First-principles data

[GGA-PBEsol] BrClH4O2Sr (Cm) (remark: doubtful): ρ = 2.475 g/cm^3, cell parameter a = 8.039 Å, β angle of the conventional unit cell = 103.3 deg
[r2SCAN meta-GGA] intermetallic SrCdAg5 (I-4m2): ρ = 8.413 g/cm^3, ⟨dNN⟩ = 2.843 Å, cell parameter a = 7.255 Å, lattice parameter c = 5.545 Å, average Cd-site bond length (10 nearest neighbors) = 2.934 Å